DFT results

Crystal & Symmetry & Theory & Result \\
\hline
pyrochlore Sm$_2$Tc$_2$O$_7$ & - & r²SCAN and HSE06 & maximum polar-mode LO frequency ω$_{LO}$ 702 cm-1 \\
YI3 & R-3 & r²SCAN and r²SCAN+rVV10 & static dielectric constant ε$_0$ 7 \\